Computed values

According to ωB97M-V//ωB97X-D3(BJ), the gas-phase dissociation AsCl2(OEt)⁻ → AsCl2⁻ + OEt (remark: not checked against measurements; a ground state's spin is unsure; a structure keeps a stray imaginary mode) has an energy of dissociation at 0 K of 2.71 eV.

At the ωB97M-V//ωB97X-D3(BJ) level, the gas-phase dissociation GeHMeCl2⁻ → GeHCl2⁻ + CH3 (remark: not checked against measurements) shows an energy of dissociation at 0 K of 1.12 eV.

According to ωB97M-V//ωB97X-D3(BJ), the fragmentation pathway [LaI2]⁺ → LaI + [I]⁺ (gas phase) (remark: not checked against measurements; includes a large, rough spin-orbit shift; a ground state's spin is unsure; spin-contaminated) has an energy of dissociation at 0 K of 8.10 eV.

At the ωB97M-V//ωB97X-D3(BJ) level, the gas-phase I-loss channel [NbI4]⁺ → [NbI3]⁺ + I (remark: not checked against measurements; includes a large, rough spin-orbit shift; unsure, as CCSD(T) disagrees) shows an energy of dissociation at 0 K of 2.84 eV.

According to ωB97M-V//ωB97X-D3(BJ), the gas-phase dissociation MoCp(OH)⁻ → MoCp⁻ + OH (remark: not checked against measurements) has an energy of dissociation at 0 K of 4.72 eV.

At the ωB97M-V//ωB97X-D3(BJ) level, the gas-phase dissociation BMe3(PH3)⁻ (in loosely held pieces) → BMe2(PH3)⁻ + CH3 (remark: not checked against measurements; the ion is at best metastable; a dipole-bound anion wouldn't show in this basis) shows an energy of dissociation at 0 K of 3.10 eV.

At the ωB97M-V//ωB97X-D3(BJ) level, the fragmentation pathway [RuH(PF3)3]⁺ → Ru(PF3)3 + [H]⁺ (gas phase) (remark: not checked against measurements; a ground state's spin is unsure) shows an energy of dissociation at 0 K of 9.09 eV.

According to ωB97M-V//ωB97X-D3(BJ), the gas-phase dissociation BH2(NEt2)⁺ → BH(NEt2)⁺ + H (remark: not checked against measurements) has an energy of dissociation at 0 K of 1.61 eV.

At the ωB97M-V//ωB97X-D3(BJ) level, NH2 elimination from gaseous TiF3(NH2)⁺ yielding TiF3⁺ (remark: not checked against measurements) shows an energy of dissociation at 0 K of 2.75 eV.

According to ωB97M-V//ωB97X-D3(BJ), the gas-phase dissociation Te(NMe2)(OH)⁻ → Te(OH)⁻ + NMe2 (remark: not checked against measurements) has an energy of dissociation at 0 K of 0.80 eV.

According to ωB97M-V//ωB97X-D3(BJ), the gas-phase dissociation AsH2(OMe)⁻ → AsH2⁻ + OCH3 (remark: not checked against measurements; the ion is at best metastable) has an energy of dissociation at 0 K of 1.18 eV.

According to ωB97M-V//ωB97X-D3(BJ), the gas-phase dissociation SnHMe3⁺ → SnHMe2⁺ + CH3 (remark: not checked against measurements) has an energy of dissociation at 0 K of 0.75 eV.

At the ωB97M-V//ωB97X-D3(BJ) level, the gas-phase dissociation RuF2(NH2)⁻ → RuF(NH2)⁻ + F (remark: not checked against measurements) shows an energy of dissociation at 0 K of 4.38 eV.

According to ωB97M-V//ωB97X-D3(BJ), the gas-phase dissociation BiF4⁺ → BiF3 + F⁺ (remark: not checked against measurements; unsure, as CCSD(T) disagrees) has an energy of dissociation at 0 K of 7.06 eV.

According to ωB97M-V//ωB97X-D3(BJ), the gas-phase dissociation Ti(NHMe)(OMe)3⁺ → Ti(NHMe)(OMe)2 + OCH3⁺ (rearranged) (remark: not checked against measurements) has an energy of dissociation at 0 K of 3.59 eV.

According to ωB97M-V//ωB97X-D3(BJ), the gas-phase dissociation GeMe4⁺ → GeMe3⁺ + CH3 (remark: not checked against measurements) has an energy of dissociation at 0 K of 0.69 eV.

According to ωB97M-V//ωB97X-D3(BJ), the gas-phase dissociation AlCl(NEt2)⁻ → AlCl⁻ + NEt2 (remark: not checked against measurements) has an energy of dissociation at 0 K of 3.51 eV.

At the ωB97M-V//ωB97X-D3(BJ) level, the gas-phase dissociation Te(CF3)Cl⁻ → Te(CF3) + Cl⁻ (remark: not checked against measurements) shows an energy of dissociation at 0 K of 1.00 eV.

According to ωB97M-V//ωB97X-D3(BJ), the gas-phase dissociation SiF4(py)⁻ → SiF4⁻ + pyridine (py: pyridine) (remark: not checked against measurements) has an energy of dissociation at 0 K of 1.74 eV.

According to ωB97M-V//ωB97X-D3(BJ), the gas-phase dissociation RhMe(CO)2⁻ → Rh(CO)2⁻ + CH3 (remark: not checked against measurements) has an energy of dissociation at 0 K of 1.68 eV.

At the ωB97M-V//ωB97X-D3(BJ) level, the gas-phase dissociation of the weakly bound complex CHClBrI⁻ into CHBrI and Cl⁻ (remark: not checked against measurements) shows an energy of dissociation at 0 K of 1.10 eV.

According to ωB97M-V//ωB97X-D3(BJ), the gas-phase dissociation MoCpMe2⁺ → MoCpMe⁺ + CH3 (remark: not checked against measurements; a ground state's spin is unsure) has an energy of dissociation at 0 K of 2.30 eV.

At the ωB97M-V//ωB97X-D3(BJ) level, PbS⁺ → S⁺ + Pb (gas phase) (remark: not checked against measurements; an atom's spin-orbit lowering may be too small) shows an energy of dissociation at 0 K of 5.41 eV.

According to ωB97M-V//ωB97X-D3(BJ), the gas-phase Cl-loss channel [LaCl2(SH)]⁺ → [LaCl(SH)]⁺ + Cl (remark: not checked against measurements) has an energy of dissociation at 0 K of 2.17 eV.

At the ωB97M-V//ωB97X-D3(BJ) level, the gas-phase dissociation AlCl2(OtBu)⁺ → AlCl(OtBu)⁺ (rearranged) + Cl (remark: not checked against measurements) shows an energy of dissociation at 0 K of 2.32 eV.

According to ωB97M-V//ωB97X-D3(BJ), the MoOClBr⁻ + O dissociation channel of isolated MoO2ClBr⁻ (remark: not checked against measurements; unsure, as CCSD(T) disagrees) has an energy of dissociation at 0 K of 6.32 eV.

At the ωB97M-V//ωB97X-D3(BJ) level, the gas-phase dissociation Ta(OMe)5⁻ → Ta(OMe)4⁻ + OCH3 (remark: not checked against measurements; the ion is at best metastable) shows an energy of dissociation at 0 K of 3.49 eV.

According to ωB97M-V//ωB97X-D3(BJ), the gas-phase Cl-loss channel [RhCl(CO)3]⁺ → [Rh(CO)3]⁺ + Cl (remark: not checked against measurements) has an energy of dissociation at 0 K of 2.04 eV.

According to ωB97M-V//ωB97X-D3(BJ), loss of neutral NiPr2 from SiH2(NiPr2)⁻ to form SiH2⁻ in the gas phase (remark: not checked against measurements) has an energy of dissociation at 0 K of 3.00 eV.

At the ωB97M-V//ωB97X-D3(BJ) level, the gas-phase dissociation GeH3(OSiMe3)⁻ → GeH3 + OSiMe3⁻ (remark: not checked against measurements; the ion is at best metastable) shows an energy of dissociation at 0 K of 1.00 eV.

At the ωB97M-V//ωB97X-D3(BJ) level, loss of neutral CO from RhH(CO)2⁻ to form RhH(CO)⁻ in the gas phase (remark: not checked against measurements) shows an energy of dissociation at 0 K of 1.33 eV.

At the ωB97M-V//ωB97X-D3(BJ) level, the gas-phase dissociation InCl(NMe2)2⁻ → In(NMe2)2 + Cl⁻ (remark: not checked against measurements) shows an energy of dissociation at 0 K of 1.76 eV.